Calculations on scandium(III) fluoride (#194) (using the YF$_3$ cell parameters) with HSE06 yield an average distance from each atom to its closest neighbor of 2.188 Å and a ⟨d$_{NN}$⟩ (Sc site, 11-fold coordination) of 2.440 Å. With PET-OMat-S (machine-learned potential), we obtain for Fe1 Mn3 Pd4 (#10) an incompressibility of 116 GPa. Calculations on Ga5 Te6 (#12) with MACE-MPA-0 (machine-learned potential) yield a lowest q = 0 optical phonon frequency ν$_{opt}$ (minus sign if imaginary) of 18.86 cm-1. Calculations on Sn4TeS7 (P3m1) (+1.5% biaxial strain in the (0001) plane) with LDA yield an electron effective mass of 0.34 m₀.